With revTPSS, we obtain for CaSnN2O8 [No. 12] (remark: doubtful: it includes the strain energy of another functional's geometry) a ΔH_f of -0.72 eV/atom.
With N12, we obtain for EuNiGe3 [I4mm] a cell volume per atom of 17.7 Å³ per atom.
Calculations on SrCdC2N4 [No. 63] with HSE06 yield a calculated bandgap energy of 3.71 eV.
Calculations on MoPtNi2 [No. 119] with PBEsol yield a direction-averaged ρλ of 9.809 10⁻¹⁶ Ω m², a ρ_0λ within the basal plane of 7.788 10⁻¹⁶ Ω m², a ρ_0λ along c of 20.38 10⁻¹⁶ Ω m², a ν_VRH of 0.326, a longitudinal acoustic velocity (polycrystalline average) of 5.606 km/s and a transverse acoustic velocity v_T in polycrystalline form of 2.849 km/s.
With rMS-RPBEl, we obtain for CsAu3Te2 [No. 164] a ΔH_f of -0.45 eV/atom.
Calculations on La2CuAuZn4Ge2 [Amm2] with WC yield an electronic density of states near the Fermi level (within about 0.4 eV) of 0.400 states/eV per atom.
With LDA, we obtain for copper germanide (Cu3Ge) [No. 139] a calculated bandgap energy of 0.00 eV.
Calculations on Mo3Al2GaSb3 [No. 42] with MACE-MPA-0 (machine-learned potential) yield a transverse acoustic velocity v_T in polycrystalline form of 3.304 km/s and a θ_D from the mean sound velocity of 422.9 K.